{"formula": "InGaZnO4 (amorphous)", "case": "O atom (bonded to 1 In, 1 Ga and 2 Zn; to 1 In, 1 Ga and 1 Zn without the defect; 3.70 Å from the defect) at an O vacancy holding one H (charge +1; as H on metal; the missing O was bonded to 1 In, 1 Ga and 1 Zn; nearest metals In at 1.9 Å, Ga at 2.3 Å, Zn at 2.4 Å, In at 2.8 Å and In at 3.4 Å)", "xc": "LAK on r2SCAN geometries", "remark": "such values missed their lab check; a learned potential made the glass", "NQCC C_Q for ¹⁷O [MHz]": 3.37}
{"formula": "amorphous In2O3", "case": "O atom (bonded to 4 In at 2.12 to 2.25 Å), defect-free, quenched sample 4", "xc": "LAK on r2SCAN geometries", "remark": "such values missed their lab check; a learned potential made the glass", "NQCC C_Q for ¹⁷O [MHz]": 1.95}
{"formula": "amorphous ternary oxide containing indium and zinc in a mole ratio of 1 to 5", "case": "O atom (bonded to 4 Zn; 3.88 Å from the defect) at interstitial H (charge -1; as a hydroxyl; nearest metals Zn at 2.3 Å, Zn at 2.3 Å, In at 2.5 Å, Zn at 2.6 Å and Zn at 2.6 Å)", "xc": "LAK on r2SCAN geometries", "remark": "such values missed their lab check; a learned potential made the glass; it may ionize in a larger cell; metals trap two of the electrons, and in HSE06 such forms are almost never as stable as charge +1; includes a lasting rearrangement of the glass", "NQCC C_Q for ¹⁷O [MHz]": 2.71}
{"formula": "amorphous phase of In-Ga-Zn-O with 4:2:3 cation stoichiometry", "case": "O atom (of a hydroxyl; neighbours Ga at 1.97 Å (which has 4 O), Zn at 1.97 Å (4 O), In at 2.33 Å (6 O); H at 0.977 Å; 0.98 Å from the defect) at interstitial H (charge -1; as a hydroxyl; nearest metals Ga at 2.4 Å, Zn at 2.5 Å, Ga at 2.8 Å, Ga at 2.9 Å and In at 3.0 Å)", "xc": "LAK on r2SCAN geometries", "remark": "such values missed their lab check; a learned potential made the glass; it may ionize in a larger cell; metals trap two of the electrons, and in HSE06 such forms are almost never as stable as charge +1; includes a lasting rearrangement of the glass", "NQCC C_Q for ¹⁷O [MHz]": -6.38, "EFG tensor asymmetry": 0.53}
{"formula": "amorphous In-Ga oxide (In:Ga = 1:2)", "case": "O atom (bonded to 1 In and 2 Ga; 3.18 Å from the defect) at an O vacancy holding one H (charge +1; as H on metal; the missing O was bonded to 4 In; nearest metals In at 2.1 Å, In at 2.2 Å, In at 2.3 Å, Ga at 3.3 Å and In at 3.6 Å)", "xc": "HSE06 on r2SCAN geometries", "remark": "such values missed their lab check; a learned potential made the glass", "NQCC C_Q for ¹⁷O [MHz]": 5.19}
{"formula": "amorphous phase of In-Ga-Zn-O with 2:1:1 cation stoichiometry", "case": "O atom (bonded to 2 In, 1 Ga and 1 Zn; 3.35 Å from the defect) at interstitial H (charge +1; as a hydroxyl; nearest metals In at 2.6 Å, In at 2.8 Å, Ga at 2.8 Å, In at 2.9 Å and Ga at 3.1 Å)", "xc": "LAK on r2SCAN geometries", "remark": "such values missed their lab check; a learned potential made the glass", "NQCC C_Q for ¹⁷O [MHz]": 3.70}
{"formula": "amorphous In-Ga-Zn oxide (In:Ga:Zn = 1:3:6)", "case": "O atom (bonded to 1 In, 1 Ga and 2 Zn; 2.71 Å from the defect) at an O vacancy (charge +2; the missing O was bonded to 1 In and 2 Zn; nearest metals In at 2.1 Å, Zn at 2.3 Å, Zn at 3.0 Å, Ga at 3.3 Å and Zn at 3.4 Å)", "xc": "LAK on r2SCAN geometries", "remark": "such values missed their lab check; a learned potential made the glass; the sign means little, as η is near 1", "NQCC C_Q for ¹⁷O [MHz]": -2.15}
{"formula": "amorphous In-Ga-Zn oxide (In:Ga:Zn = 5:1:3)", "case": "O atom (bonded to 3 In and 1 Zn; 3.14 Å from the defect) at interstitial H (charge -1; as H on metal; nearest metals In at 1.8 Å, In at 2.3 Å, In at 2.4 Å, Zn at 2.7 Å and In at 3.4 Å)", "xc": "HSE06 on r2SCAN geometries", "remark": "such values missed their lab check; a learned potential made the glass; usually not the lowest form at this charge; includes a lasting rearrangement of the glass", "NQCC C_Q for ¹⁷O [MHz]": 1.45}